Q: What does revPBE give for Ni3Si (Pm-3m, no. 221) (P = 5 GPa)?
A: The mean Fermi velocity is 1.645 10⁵ m/s.